PBEsol run on TiCuIn in P63/mmc (remark: without LO-TO splitting) finished: highest-frequency Γ mode without LO–TO splitting = 245 cm⁻¹
SevenNet-0 (machine-learned potential) run on KFe2IO6 in R3 finished: volume = 13.3 Å³ per atom